formula & symmetry & method & result \\
\hline
Co$_{2}$Se$_{3}$ & R$\bar{3}$c & DFT (PBEsol) & a 5.969 Å; unit cell dimension c 15.45 Å; calculated density 7.413 g/cc; average distance from each atom to its closest neighbor 2.313 Å; shortest interatomic distance 2.313 Å \\
Ba2Sc2O5 & Pbam & HSE06 hybrid DFT & a 5.966 Å; b-axis lattice constant 11.81 Å; unit cell dimension c 3.978 Å \\